Calculated properties

[hybrid DFT (HSE06)] orthorhombic PbZn3S2Se2 in Pmm2: formation energy = -0.72 eV per atom
[hybrid DFT (HSE06)] tetragonal Sr2RhPtSi2 in P-4m2, with the lattice vectors of Sr2RhCoSi2: D(E) averaged from about 0.2 eV below to about 0.2 eV above EF = 0.259 states/eV per atom
[hybrid DFT (HSE06)] cubic Li6PO5I in F-43m, +3% biaxial strain parallel to (001): conduction-band effective mass = 0.51 m_0
[DFT-PBEsol] tetragonal Mn6C2O in P-421m (remark: without LO-TO splitting): highest optical phonon frequency at Γ = 710 cm^-1
[rVV10] trigonal MoVSeTe3 in P3m1: net magnetization = 0.15 μB/atom
[DFT (LDA)] Sc6In2N in Fm-3m, -1.5% biaxial strain in the (111) plane: D(E) averaged from about 0.2 eV below to about 0.2 eV above EF = 0.909 states/eV per atom
[MACE-MPA-0 (machine-learned potential)] rhombohedral Ga7NP6 in R3m: mean atomic volume = 19.6 Å^3/atom
[DD-r2SCANH] X2-Sc2SiO5, (001) biaxial strain, ε∥ = +1.5%, ε⊥ = 0: theoretical Eg = 7.41 eV
[rev-vdW-DF2] monoclinic Ga4S2Se3Te in Pm: formation energy = -0.47 eV per atom
[DFT (r2SCAN)] CdZn4Se4Te in R3m: mean atomic volume = 25.0 Å^3/atom
[DFT (LDA)] URhSn5 in P4/mmm: mean atomic volume = 22.1 Å^3/atom
[DFT (r2SCAN)] monoclinic InAl7As7P in Cm, 2 GPa: hole effective mass (harmonic mean over directions) = 0.311 m_0
[DFT-PBEsol] ZrTa2W8 in C2/m: formation energy = -0.03 eV per atom
[PBE0] monoclinic Hg5S3Se2 in Cm, +2.4% strain along [010], no Poisson relaxation: theoretical minimum direct energy gap = 0.610 eV
[DFT (r2SCAN)] rhombohedral Au6In5Bi in R32, +1.5% uniaxial strain parallel to [1-100]: cell length a = 7.608 angstrom, c = 16.71 angstrom, mass density = 11.84 g/cm3, average nearest-neighbor distance = 2.803 angstrom, minimum first-shell coordination distance d_min of Bi = 2.973 angstrom, longest Bi bond length in the first coordination shell = 2.991 angstrom
[DFT-PBEsol] tetragonal Rh8Ge in I4/mmm: D(E) averaged from about 0.2 eV below to about 0.2 eV above EF = 1.464 states/eV per atom, G_VRH = 105.2 GPa, E_VRH = 279.9 GPa, second-order elastic constant C11 = 450.0 GPa, second-order elastic constant C12 = 160.5 GPa, second-order elastic constant C13 = 215.8 GPa
[SevenNet-0 (machine-learned potential)] BaSi2 in P4332, +1.5% biaxial strain in the (001) plane: softest optical mode frequency at q = 0 (negative if unstable) = 36.48 cm^-1
[PET-MAD-S 1.6+D3(BJ) (machine-learned potential)] orthorhombic CH4N2O in P21212 (remark: without LO-TO splitting): highest optical phonon frequency at Γ = 3602 cm^-1
[DFT-PBEsol] monoclinic Sc6O3N2 in C2/m: mean atomic volume = 12.0 Å^3/atom
[r2SCAN-L] C15 NbCo2 in Fd-3m, -3.6% uniaxial strain parallel to [111]: strain-induced change in total energy = 19.81 meV atom⁻¹, axial stress under uniaxial loading (tensile positive) = -13.85 GPa
[hybrid DFT (HSE06)] orthorhombic Mo2TiVO8 in Cmmm (remark: not the ground state): net magnetization = 0.25 μB/atom
[PET-OMat-S (machine-learned potential)] orthorhombic LaPd4Ga in Cmmm: G_VRH = 41.22 GPa, E_VRH = 110.9 GPa, Poisson's ratio νH in the Hill approximation = 0.345, vL (polycrystal) = 4.298 km/s, transverse sound velocity vt of the polycrystalline aggregate = 2.089 km/s, Debye characteristic temperature from elastic data = 263.8 K
[DFT-PBEsol] tetragonal U2RhCd8 in P4/mmm: D(E) averaged from about 0.4 eV below to about 0.4 eV above EF = 1.116 states/eV per atom
[DSH] cubic RbMnCl3: net magnetization = 0.00 μB/atom